Task: estimate the DFT (r2SCAN) result for orthorhombic Sc4P3S (space group Cmmm).
Answer: sulfur electric field gradient (V_zz) -0.45 ×10²¹ V/m², η of the EFG at S 0.91, magnitude of C_Q(S) 0.763 MHz and highest S NQR frequency 0.431 MHz

Q: What does DFT (r2SCAN) give for hexagonal Y4MnOSe6 (space group P63mc)?
A: The ab-plane effective electron mass is 6.8 m₀ and the electron m* (∥ c) is 1.9 m₀.

Task: estimate the r²SCAN+rVV10 result for trigonal CsKNaSb (space group P-3m1).
Answer: average Bader volume of Cs 43.1 Å^3, average Bader volume of K 26.0 Å^3, average Bader volume of Na 14.3 Å^3 and average Bader volume of Sb 76.8 Å^3

Q: What does DFT (r2SCAN) give for tetragonal BaCuS2 (space group P4/nmm)?
A: The computed band gap is 0.00 eV.

Task: estimate the hybrid DFT (HSE06) result for triclinic CaBiVO5 (space group P-1).
Answer: computed band gap 4.02 eV

Task: estimate the DFT (r2SCAN) result for hexagonal Nb4GaSnC2 (space group P-6m2).
Answer: plasma frequency 4.80 eV, root-mean-square Fermi velocity 5.39 ×10⁵ m/s, ρλ 12.7 ×10⁻¹⁶ Ω m², minimum plasma frequency 2.55 eV, largest principal plasma frequency 5.59 eV and resistivity × MFP along the best axis 9.47 ×10⁻¹⁶ Ω m²

Task: estimate the DFT (r2SCAN) result for SrB2S4 (space group Cccm).
Answer: band gap pressure coefficient -45.5 meV/GPa, computed dE_g/d ln V 2.10 eV, computed V(∂E_g^dir/∂V) 2.04 eV and B 46.0 GPa

Q: What does DFT (r2SCAN) give for orthorhombic CaLaRh2Al4 (space group Amm2)?
A: The C_abs/V of a small sphere in water (400–700 nm) is 20 μm²/μm³ and the C_abs/V of a small sphere in water (700–1350 nm) is 6.1 μm²/μm³.

Q: What does r²SCAN shifted to the HSE06 gap give for orthorhombic LiTi2N3 (space group Immm)?
A: The long-wavelength index of refraction is 3.38, the ion-clamped dielectric constant is 11.4, the refractive index at 589 nm is 4.25, the long-wavelength Δn is 0.323, the birefringence at 589 nm is 0.704 and the direct absorption edge (α = 1 μm⁻¹) is 1.85 eV.

Q: What does DFT (r2SCAN) give for Sc2TaRu5Si2 (space group P4/mbm)?
A: The λ_dip (reflectance) is 690 nm and the reflectivity at the dip wavelength is 46 %.

Task: estimate the DFT (r2SCAN) result for monoclinic NaLi3Pb2O6 (space group C2/m).
Answer: first-neighbor distance r(Li–O) 2.14 Å, first-neighbor distance r(Pb–O) 2.17 Å and first-neighbor distance r(Na–O) 2.35 Å

Q: What does DFT (r2SCAN) give for monoclinic K2PbSc2O6 (space group C2/m)?
A: The average K Bader charge is 0.85 e, the average Pb Bader charge is 2.03 e, the average Sc Bader charge is 2.09 e and the average O Bader charge is -1.32 e.

Q: What does DFT (r2SCAN) give for monoclinic BaBiGaO4 (space group P21/m)?
A: The elastic stiffness constant C11 is 41.9 GPa, the elastic stiffness constant C12 is 25.5 GPa, the elastic stiffness constant C13 is 32.1 GPa, the elastic stiffness constant C22 is 109 GPa, the elastic stiffness constant C23 is 31.5 GPa and the elastic stiffness constant C33 is 79.3 GPa.

Q: What does DFT (r2SCAN) give for orthorhombic Ca3In2Sn3 (space group Cmcm)?
A: The L* value is 82, the redness (a*) is -3, the CIE b* is 1 and the CIELAB chroma C* is 3.

Q: What does r²SCAN+rVV10 give for CsDyGeI6 (space group P312)?
A: The E_f is -1.19 eV atom⁻¹.

Task: estimate the DFT (r2SCAN) result for Sr2InGa2 (space group C2/m).
Answer: interband part of Im ε(ω) at a photon energy of 3 eV 13 and interband part of Im ε(ω) at a photon energy of 5 eV 4.3